Calculated properties

r²SCAN+rVV10 run on MgZn2TeSe2 (space group P2_1, no. 4) finished: mass density = 4.77 g/cm^3, crystal binding energy relative to isolated atoms = 3.08 eV per atom
r2SCAN meta-GGA run on V13S24 (space group C2/m, no. 12) finished: heat of formation = -1.1 eV per atom
HSE06 hybrid DFT run on MgZnS2 (space group F-43m, no. 216) finished: V/N = 21 Å^3/atom
r²SCAN+rVV10 run on Li2V7Si4S16 (space group Pm, no. 6) (remark: the magnetic order is undecided) finished: magnetic moment = 0.1 μB per atom